First-principles data

| Compound | Space group | Theory | Mean atomic volume [Å³/atom] |
|---|---|---|---|
| Al₂Ga₄Sb₂PN₃ | Pm | GGA-PBEsol | 18 |
| ZrTi3O8 | C222 | rigid-ion Morse (force field) | 12 |